compound & symmetry & method & remark & result \\
\hline
monoclinic Ba-Ga-Sn compound Ba$_3$Ga$_4$Sn$_7$ & C2/m & r2SCAN & - & electronic density of states at the Fermi level N(E$_F$) 0.33 per eV per atom \\
trigonal Sn$_3$As$_2$Te$_6$ & P$\bar{3}$ & r2SCAN+rVV10 & - & electronic density of states at the Fermi level N(E$_F$) 0.071 per eV per atom \\
hexagonal lanthanum palladium silicide La$_2$PdSi$_3$ & P6/mmm & r2SCAN & metallic, and in good metals electrons carry most of the heat & bulk-to-shear modulus ratio 1.55; longitudinal acoustic velocity 5.50 km/s; sound velocity v$_T$ (shear mode) 3.24 km/s; average elastic wave velocity v$_m$ 3.59 km/s; Debye temperature T$_D$ 381 K; minimum lattice thermal conductivity κ$_{min}$ 0.85 W m-1 K-1 \\
triclinic potassium chromium tin chloride KCrSn$_2$Cl$_8$ & P$\bar{1}$ & r2SCAN+U+rVV10 & - & enthalpy of formation -1.41 eV/atom \\